Calculated properties

Crystal & Functional & Remark & ΔH$_{r}$(T = 298 K) [kJ/mol] \\
\hline
the gas-phase ligand exchange MoCl4 + AlH3 → MoHCl3 + AlH2Cl & PW6B95-D3(BJ)//ωB97X-D3(BJ) & not checked against measurements & -53.6 \\